| crystal | space group | system | theory | remark | result | experimental value |
|---|---|---|---|---|---|---|
| Cs₆OTe₂ | Fm-3m, #225 | point defect As_{Te}, 25% As-doped | BEEF-vdW | doubtful | theoretical widest gap near the Fermi level 0.994 eV; theoretical gap between filled and empty levels 0.000 eV | - |
| Ta₂NbW₅ | P2/m, #10 | - | DFT-PBEsol | - | bulk modulus 276 GPa | - |
| LaPdCd | P31m, #157 | point defect Pdᵢ⁰, 27-atom supercell | DFT-r2SCAN | - | density of states within about 0.4 eV of the Fermi level 0.634 states/eV per atom | - |
| Ag₂Hg₆BiSbO₁₂ | R-3, #148 | - | DFT-r2SCAN | doubtful: the cell and its end members may not have kept one structure | energy of mixing from AgHg3SbO6 and AgHg3BiO6 in the R-3c structure 1.158 meV/atom | - |
| NiTi | Pnma, #62 | (010) slab, slab thickness = 4.1 Å | r2SCAN+rVV10 | - | theoretical band gap 0.00 eV | bulk NiTi (austenite, Pm-3m): band gap 0 eV (metallic, no gap) |
| Zn₇SSe₆ | Imm2, #44 | point defect V_{Zn}⁰ (site 2 of 4), 28-atom supercell | r2SCAN+D4 | doubtful | net spin moment of the cell 0.272 μB; largest spin moment on one atom 0.097 μB | - |
| MgHgSe₂ | Pmn2₁, #31 | - | WC | - | volume 26.9 Å³ per atom | - |
| TaRh2Zn | I4/mmm | (100) surface, 10.2 Å film | r2SCAN+SOC | - | work function 4.67 eV | - |
| cesium manganese bromide | P6₃/mmc, #194 | - | DFT-r2SCAN | not the ground state | net magnetic moment 1.00 μB per atom | - |
| Pd2Te3 | R-3c | S substituting for Te, 1 in 18 | optB88-vdW | doubtful: it includes the strain energy of another functional's geometry | substitution energy 0.00 eV | - |
| Ru₂CoNi₃Al₆ | P3m1, #156 | point defect Al_{Ni}⁰ (site 1 of 3), 36-atom simulation cell, with respect to the elemental phases | SOGGA | doubtful: it includes the strain energy of another functional's geometry | formation energy 1.19 eV | - |
| Hf₂TlC | P6₃/mmc, #194 | point defect Sn_{Tl}, 1 out of 8 | DFT-r2SCAN | - | density of states within about 0.4 eV of the Fermi level 0.233 states/eV per atom | - |
| Sc₆Co₃AsP₂ | C2, #5 | - | r2SCAN+rVV10 | - | density of states within about 0.4 eV of the Fermi level 0.657 states/eV per atom; energy of mixing from Sc2CoAs and Sc2CoP in the Amm2 structure 2.463 meV/atom | - |
| InAlSe₂ | P-1, #2 | (010) slab, slab thickness = 20.2 Å | DFT (LDA) | - | ionization potential 5.18 eV | - |
| Mo₂SeTe₃ | Cm, #8 | freestanding sheet, 2L | DFT (LDA) | doubtful | electron affinity 4.49 eV | - |
| HfCuAl₅ | P4/mmm, #123 | point defect Mn_{Cu}, 1 out of 4 | DFT-PBEsol | - | substitution energy -1.09 eV | - |